Calculated properties

Fe6NiAu [I4/mmm, No. 139] by r²SCAN -> ΔE_f 0.08 eV/atom
CsClF4 [Immm, No. 71] by r2SCAN+rVV10 -> ΔE_f -1.62 eV/atom
Al2TeS2 [I4_1md, No. 109] by HSEsol -> ΔE_f -1.01 eV/atom
Ce3Ni2B2N3 [I4/mmm, No. 139] by GGA-PBE -> ΔE_f -1.10 eV/atom
AgIn5Po8 [P-4, No. 81] by r2SCAN+rVV10 -> ΔE_f -0.24 eV/atom
Li5V3O8 [P212121] by r2SCAN+U -> ΔE_f -2.46 eV/atom
Ba2GeSe4 [P2_1/m, No. 11] by GGA-PBE -> ΔE_f -1.34 eV/atom
SrNi4 [R-3m] by r²SCAN -> ΔE_f 0.21 eV/atom